{"formula": "In5Sr", "sg": "P6/mmm", "xc": "r2SCAN", "4d-projected local density of states at the Fermi level per eV per strontium atom": 0.46, "5s-projected local density of states at the Fermi level per eV per indium atom": 0.090, "5p-projected local density of states at the Fermi level per eV per indium atom": 0.36}
{"formula": "GeNbTe4", "sg": "Cmc21", "xc": "r²SCAN+rVV10", "plasma frequency [eV]": 1.96, "rms Fermi velocity ⟨v_F²⟩^(1/2) [×10⁵ m/s]": 2.79, "product of electrical resistivity ρ and carrier mean free path λ [×10⁻¹⁶ Ω m²]": 38.9, "ħω_p,min [eV]": 1.56, "maximum plasma frequency [eV]": 2.41, "ρ0λ along the best axis [×10⁻¹⁶ Ω m²]": 26.9}
{"formula": "Sn3InLa4", "sg": "Pmm2", "xc": "r2SCAN", "⟨q_Bader⟩(La) [e]": 1.31, "⟨q_Bader⟩(In) [e]": -1.16, "⟨q_Bader⟩(Sn) [e]": -1.36}
{"formula": "Rh4HfSc3", "sg": "R-3m", "xc": "r2SCAN", "bulk elastic modulus [GPa]": 159}
{"formula": "SnAg5Mg4", "sg": "P4/mmm", "xc": "r2SCAN", "bulk resistivity times mean free path along the axis where the product is largest [×10⁻¹⁶ Ω m²]": 20.9}
{"formula": "CaNa2Ge6O14", "sg": "C2", "xc": "r2SCAN", "electric field gradient Vzz at Na [×10²¹ V/m²]": 0.71, "EFG asymmetry parameter η at the Na site": 0.73, "Na NQCC (absolute value) [MHz]": 1.78, "highest Na NQR frequency [MHz]": 0.969, "electric field gradient Vzz at Ca [×10²¹ V/m²]": 3.56, "EFG asymmetry parameter η at the Ca site": 0.65}
{"formula": "RhNiNb", "sg": "Amm2", "xc": "r2SCAN", "plasma frequency [eV]": 3.88, "rms Fermi velocity ⟨v_F²⟩^(1/2) [×10⁵ m/s]": 3.98, "product of electrical resistivity ρ and carrier mean free path λ [×10⁻¹⁶ Ω m²]": 13.7, "ħω_p,min [eV]": 2.18, "maximum plasma frequency [eV]": 4.88, "ρ0λ along the best axis [×10⁻¹⁶ Ω m²]": 9.08}
{"formula": "AcSb5O12", "sg": "R-3m", "xc": "r2SCAN", "me* in the ab plane [m₀]": 1.2, "electron effective mass along [001] [m₀]": 1.6}
{"formula": "V2HgSe4", "sg": "C2/m", "xc": "r²SCAN+rVV10", "net magnetic moment μ [μ_B/atom]": 0.00}
{"formula": "CrCo2Ir", "sg": "Ama2", "xc": "r2SCAN", "net magnetic moment μ [μ_B/atom]": 0.25}
{"formula": "Ta2Ti4C3Sb3", "sg": "C2/c", "xc": "r2SCAN", "density of electronic states at εF [per eV per atom]": 0.50}
{"formula": "C13H6CrO5", "sg": "P-1", "xc": "r²SCAN+rVV10 shifted to the HSE06 gap", "refractive index at 589 nm in a direction 31° from the a axis": 2.00, "n (λ = 589 nm, E at 13° to c)": 2.28, "RI at 589 nm (vibration direction 19° from b)": 3.28}